Calculated properties

## 4H-SiC(000-1), with one H on each top C atom, after replacing 12.2 H per nm² by Br, 0.98 nm² cell
r²SCAN+rVV10 results
remark: a rebuilt layer, which a real surface needn't reach; on the hexagonally stacked one of this polytype's two terraces
nbb,broken per simulation cell: 12